Calculations on Ti4P5 (space group I4/m) with HSE06 yield a density of states within about 0.4 eV of the Fermi level of 0.277 states/eV per atom. With r2SCAN+SOC, we obtain for the neutral Ga vacancy in ordered Ba0.5Ca0.5GaSi (space group P6_3/mmc) (36-atom simulation cell) a density of states within about 0.4 eV of the Fermi level of 0.356 states/eV per atom. With optB88-vdW, we obtain for AgAuCu2In8 (space group I4/mmm) a density of states within about 0.4 eV of the Fermi level of 0.357 states/eV per atom. With r²SCAN, we obtain for neutral In on the Rh site in RhCu2In (space group I-4m2) (32-atom simulation cell) a density of states within about 0.4 eV of the Fermi level of 0.361 states/eV per atom. Calculations on Ta3Ru (space group Pm-3n) with r²SCAN yield a density of states within about 0.4 eV of the Fermi level of 0.585 states/eV per atom. With LDA, we obtain for Pb substituting for Mg in Mg2AuZn3 (space group R-3m) (12.5% Pb) (remark: doubtful) a density of states within about 0.4 eV of the Fermi level of 0.286 states/eV per atom. With GGA-PBEsol, we obtain for ordered Mg0.5Zn0.5Mn2Se3 (space group Amm2) a density of states within about 0.4 eV of the Fermi level of 0.345 states/eV per atom, a spin polarisation near the Fermi level of -40.20 % and a largest spin moment on one atom of 4.176 μB. Calculations on the neutral Sr vacancy (13-fold site) in Sr6AgIn (space group C2/m) (32-atom simulation cell) with MS0 yield a density of states within about 0.4 eV of the Fermi level of 0.948 states/eV per atom. Calculations on a substitutional Pd impurity at the Y site (8-fold site) in Mn5Si3-type Y5Si3 (10% Pd substitution) with LDA yield a density of states within about 0.4 eV of the Fermi level of 0.705 states/eV per atom. With GGA-PBEsol, we obtain for ordered Ta0.5Nb2.5Co2Cu (space group I4/mmm) a density of states within about 0.4 eV of the Fermi level of 1.027 states/eV per atom, a highest zone-centre vibration of the computed cell of 254.4 cm⁻¹ and an energy of mixing from Ta3Co2Cu and Nb3Co2Cu in the P4/mmm structure of -3.913 meV/atom. With GGA-PBEsol, we obtain for the neutral Rh vacancy (site 1 of 3) in Mo3Rh5 (space group Amm2) (32-atom simulation cell) a density of states within about 0.4 eV of the Fermi level of 0.826 states/eV per atom. With r2SCAN+SOC, we obtain for a substitutional Nb impurity at the vanadium site in ordered Hf0.5Ti0.5VGe (space group I4mm) (1 in every 10 substituted) a density of states within about 0.4 eV of the Fermi level of 0.554 states/eV per atom. With r²SCAN, we obtain for Co5PdNi6 (space group Cmmm) a density of states within about 0.4 eV of the Fermi level of 0.877 states/eV per atom, a spin polarisation near the Fermi level of -68.03 % and a largest spin moment on one atom of 2.081 μB. With r2SCAN+SOC, we obtain for a substitutional Hg impurity at the Au site in Sr2AuGa4Ge3 (space group P-4m2) (1 in every 4 substituted) a density of states within about 0.4 eV of the Fermi level of 0.282 states/eV per atom. With r2SCAN+D3(BJ), we obtain for the neutral Se vacancy (site 3 of 10) in Ta2TiPt2Se10 (space group P1) (30-atom simulation cell) a density of states within about 0.4 eV of the Fermi level of 0.339 states/eV per atom. Calculations on a neutral Ti vacancy in O3-NaTiS2 (space group R-3m) (28-atom cell) with TASK yield a density of states within about 0.4 eV of the Fermi level of 0.367 states/eV per atom. With BLYP, we obtain for TaMoIr4Co2 (space group Pm) a density of states within about 0.4 eV of the Fermi level of 0.711 states/eV per atom. With HSE06, we obtain for MgSc5N6 (space group C2/m) a density of states within about 0.4 eV of the Fermi level of 0.271 states/eV per atom. With r²SCAN, we obtain for Sc5Ge3 (space group P6_3/mcm) a density of states within about 0.4 eV of the Fermi level of 0.577 states/eV per atom. With HSE06, we obtain for Hf6B3N2 (space group C2/m) a density of states within about 0.4 eV of the Fermi level of 0.231 states/eV per atom. With r²SCAN, we obtain for the neutral N vacancy in a sheet of UNI (24-atom simulation cell) (remark: doubtful) a density of states within about 0.4 eV of the Fermi level of 0.658 states/eV per atom and a spin polarisation near the Fermi level of 98.68 %. Calculations on Y3InO (space group P6_3/mmc) with OFR2 yield a density of states within about 0.4 eV of the Fermi level of 0.831 states/eV per atom. Calculations on Pd5AuAl6 (space group P2/m) with GGA-PBEsol yield a density of states within about 0.4 eV of the Fermi level of 0.290 states/eV per atom. Calculations on a neutral native S interstitial in HfTaSSe3 (space group P3m1) (24-atom simulation cell) with HSEsol (remark: doubtful: the average over energy may be far from the value at the Fermi level itself, and can even change the other way) yield a density of states within about 0.4 eV of the Fermi level of 0.105 states/eV per atom.